r2SCAN meta-GGA predicts that intermetallic CrRh2Pb (I4/mmm) ((001) plane strained biaxially by +2%, remaining dimensions unchanged) has an average nearest-neighbor distance of 2.809 Å, a minimum first-shell coordination distance d_min of Cr of 2.809 Å and a first-shell Cr bond distance (max.) of 3.005 Å.
r2SCAN+D3(BJ) predicts that C7H8Te (P2_1) (in the unit cell of C7H8Se) has an average nearest-neighbor distance of 1.177 Å and a mean radius of the first coordination shell around the tellurium site of 1.670 Å.
DFT (PBEsol) gives Na2ZnBr2I2 (P1) (on the lattice of Ag2ZnBr2I2) an average nearest-neighbor distance of 2.556 Å and an average nearest-neighbor distance at the 4-coordinate Na site of 2.910 Å.
r2SCAN+D3(BJ) predicts that Ti2SnSSe5 (P3m1) (in the unit cell of Hf2SnSSe5) has an average nearest-neighbor distance of 2.607 Å and an average nearest-neighbor distance at the 6-coordinate Ti site of 2.577 Å.
DFT (PBEsol) predicts that the yttrium nickel germanide YNiGe (P6_3/mmc) (in the unit cell of LaNiGe) has an average nearest-neighbor distance of 2.638 Å and an average nearest-neighbor distance at the 12-coordinate Y site of 3.171 Å.
r2SCAN meta-GGA gives the calcium lanthanum selenide Ca3LaSe4 (Cmmm) (in the unit cell of Sr3LaSe4) an average nearest-neighbor distance of 3.097 Å and an average nearest-neighbor distance at the 6-coordinate Ca site of 3.101 Å.
r2SCAN meta-GGA gives the gallium titanium oxide Ga4TiO8 (C2/m) (under +4.5% shear between [001] and [010]) an average nearest-neighbor distance of 1.873 Å, a minimum first-shell coordination distance d_min of O of 1.827 Å and a first-shell O bond distance (max.) of 2.122 Å.
DFT (PBEsol) gives the calcium iron tin carbide Ca2Fe2Sn2C (C2/m) (in the unit cell of Ca2Fe2Ge2C) an average nearest-neighbor distance of 2.155 Å and an average nearest-neighbor distance at the 3-coordinate Sn site of 2.414 Å.
r2SCAN meta-GGA gives ordered Mg0.5Zn0.25Cd0.25O (C2/m) (in the unit cell of Mg2ZnGeO4) an average nearest-neighbor distance of 2.114 Å and an average nearest-neighbor distance at the 6-coordinate Cd site of 2.298 Å.
HSE06 hybrid DFT predicts that Lu3Cu3SeS5 (P31m) (under +1.5% shear between [1-100] and [11-20]) has an average nearest-neighbor distance of 2.410 Å, a minimum first-shell coordination distance d_min of S of 2.301 Å and a first-shell S bond distance (max.) of 2.367 Å.
DFT (PBEsol) gives the lutetium nickel germanide LuNi2Ge2 (I4/mmm) (in the unit cell of UNi2Ge2) an average nearest-neighbor distance of 2.475 Å and an average nearest-neighbor distance at the 16-coordinate Lu site of 3.105 Å.
r2SCAN meta-GGA gives the uranium rhenium boride UReB3 (P6_3/mmc) ((0001) plane strained biaxially by +3.6%, remaining dimensions unchanged) an average nearest-neighbor distance of 2.070 Å, a minimum first-shell coordination distance d_min of U of 2.667 Å and a first-shell U bond distance (max.) of 2.745 Å.
r2SCAN meta-GGA predicts that the cadmium tin sulfide CdSnS (P3m1) ((0001) plane strained biaxially by +2.4%, remaining dimensions unchanged) has an average nearest-neighbor distance of 2.834 Å, a minimum first-shell coordination distance d_min of Sn of 2.852 Å and a first-shell Sn bond distance (max.) of 3.142 Å.
r2SCAN meta-GGA gives ordered In0.5Ga0.5As (R-3m) ((11-20) plane strained biaxially by +1.5%, remaining dimensions unchanged) an average nearest-neighbor distance of 2.728 Å, a minimum first-shell coordination distance d_min of As of 2.685 Å and a first-shell As bond distance (max.) of 2.870 Å.
r2SCAN meta-GGA predicts that Hf2MoAs6 (C222) (on the lattice of Nb2MoAs6) has an average nearest-neighbor distance of 2.719 Å and an average nearest-neighbor distance at the 12-coordinate Hf site of 2.945 Å.
DFT (PBEsol) gives intermetallic Re4Fe2PtPd3 (P4mm) (in the unit cell of Re4Fe2PtNi3) an average nearest-neighbor distance of 2.525 Å and a mean radius of the first coordination shell around the palladium site of 2.710 Å.
HSE06 hybrid DFT predicts that Cs2CuAuCl2Br4 (I4/mmm) (-3% strain along the [100] axis, no transverse cell relaxation) has an average nearest-neighbor distance of 2.635 Å, a minimum first-shell coordination distance d_min of Br of 2.456 Å and a first-shell Br bond distance (max.) of 2.935 Å.
HSE06 hybrid DFT predicts that a two-dimensional structure of tungsten molybdenum sulfide WMo2S6 (under an in-plane biaxial strain of +1.5%) has an average nearest-neighbor distance of 2.401 Å, a thickness between the outermost atoms of 3.070 Å, a minimum first-shell coordination distance d_min of Mo of 2.404 Å and a first-shell Mo bond distance (max.) of 2.404 Å.
r2SCAN meta-GGA predicts that ordered HgSe0.8Te0.2 (R3m) ((0001) plane strained biaxially by +3%, remaining dimensions unchanged) has an average nearest-neighbor distance of 2.731 Å, a minimum first-shell coordination distance d_min of Te of 2.843 Å and a first-shell Te bond distance (max.) of 2.883 Å.
r2SCAN meta-GGA predicts that L12 FePt3 (+1.6% strain along the [111] axis, no transverse cell relaxation) (remark: not the ground state) has an average nearest-neighbor distance of 2.751 Å, a minimum first-shell coordination distance d_min of Pt of 2.751 Å and a first-shell Pt bond distance (max.) of 2.780 Å.
r2SCAN meta-GGA predicts that RuIrNi2Al4 (Pmm2) (+2.25% biaxial strain in the (001) plane, other dimensions held) has an average nearest-neighbor distance of 2.528 Å, a minimum first-shell coordination distance d_min of Ir of 2.552 Å and a first-shell Ir bond distance (max.) of 3.049 Å.
r2SCAN meta-GGA predicts that intermetallic SrHg2Ga2 (P4/nmm) (in the unit cell of SrAu2Ga2) has an average nearest-neighbor distance of 2.737 Å and a mean radius of the first coordination shell around the mercury site of 2.629 Å.
DFT (PBEsol) predicts that a two-dimensional structure of PbFI (uniaxially strained in-plane by +1%, normal to a shortest lattice vector) has an average nearest-neighbor distance of 2.799 Å, a thickness between the outermost atoms of 6.096 Å, a minimum first-shell coordination distance d_min of F of 2.529 Å, a first-shell F bond distance (max.) of 2.545 Å and an in-plane lateral strain of -0.238 %.
DFT (PBEsol) predicts that intermetallic HfFeCoIn (F-43m) (in the unit cell of TiFeCoIn) has an average nearest-neighbor distance of 2.585 Å and an average nearest-neighbor distance at the 8-coordinate Hf site of 2.585 Å.